cubic lead(II) titanate / GW (G0W0 from PBE) / calculated band gap: 3.06 eV
Mg3ScAg4 (Im-3m, cubic) / PBE / DOS at E_F: 0.624 states/eV per atom
ordered ZnS0.5Te0.5 (P-4m2, tetragonal), -1.5% equibiaxial strain in (110) / Stillinger-Weber (force field) / energy relative to the unstrained structure: 3.497 meV/atom / direction-averaged in-plane stress σ_ip (positive for tension): -1.570 GPa
MgScS2I (I-4m2, tetragonal) / LDA / Θ_D (elastic): 204.0 K
MoSn2 (I4/mmm, tetragonal) / PBEsol / lowest zone-center optical phonon frequency (negative if imaginary): 151.5 1/cm
SnZrSe2Te2, 2D form / PBE / work function Φ: 5.52 eV
B6N5Sb (R32) / rVV10 / harmonic mean of the directional hole effective masses: 0.334 mₑ
GaHfTaO6 (P4_2nm, tetragonal), under 7.5 GPa pressure / HSE06@PBE / calculated min. direct gap: 4.385 eV